Crystal, Method, Remark, Result
Fm3̄m TaC(100)/6H SiC(101̄0) Schottky contact, r²SCAN+rVV10 with HSE06 band edges, this method failed a lab check: a barrier's change between two metals on one substrate, φBn 1.59 eV; φBp 1.32 eV
a-Si₂Y₂O₇ on a 4H-SiC substrate, dielectric-dependent PBE0, a learned potential made the glass, theoretical band gap of the dielectric 7.29 eV
P4mm PbTiO₃(210) covered by P4/nmm SnO(001), r²SCAN+rVV10, -, work of separation per unit area 0.601 J/m^2; closest atomic contact across the interface 2.87 Å; interface dipole -0.174 eV
In₀.₅₆₂₅Ga₀.₄₃₇₅As₀.₀₆₂₅P₀.₉₃₇₅/In₀.₈₁₂₅Ga₀.₁₈₇₅As₀.₀₆₂₅P₀.₉₃₇₅ interface grown on Al₀.₇₅Ga₀.₂₅As(001), HSE06+SOC, -, conduction band lineup (In₀.₈₁₂₅Ga₀.₁₈₇₅As₀.₀₆₂₅P₀.₉₃₇₅ measured from In₀.₅₆₂₅Ga₀.₄₃₇₅As₀.₀₆₂₅P₀.₉₃₇₅) -0.169 eV; valence band lineup (In₀.₅₆₂₅Ga₀.₄₃₇₅As₀.₀₆₂₅P₀.₉₃₇₅ measured from In₀.₈₁₂₅Ga₀.₁₈₇₅As₀.₀₆₂₅P₀.₉₃₇₅) -0.0974 eV; theoretical band gap Eg of In₀.₅₆₂₅Ga₀.₄₃₇₅As₀.₀₆₂₅P₀.₉₃₇₅ 1.76 eV; theoretical band gap Eg of In₀.₈₁₂₅Ga₀.₁₈₇₅As₀.₀₆₂₅P₀.₉₃₇₅ 1.50 eV
I4̄2d ZnSnAs₂(110) covered by I4̄2d AgInSe₂(110), r²SCAN+rVV10, -, work of separation per unit area 1.22 J/m^2; closest atomic contact across the interface 2.51 Å; interface dipole 0.217 eV
I23 Bi₁₂SiO₂₀(110) covered by Im3̄m Ta(110), r²SCAN+rVV10, -, closest atomic contact across the interface 2.02 Å; interface dipole 0.498 eV
Pbca ZnSb(001) covered by Fm3̄m NbN(100), r²SCAN+rVV10, -, closest atomic contact across the interface 2.21 Å; interface dipole -1.24 eV
Fm3̄m Al(110)/I4/mmm Pr₂O₂Te(103) Schottky contact, r²SCAN+rVV10 with HSE06 band edges, this method failed a lab check: a barrier's change between two metals on one substrate; 4f levels left out, φBn 0.612 eV; φBp 1.64 eV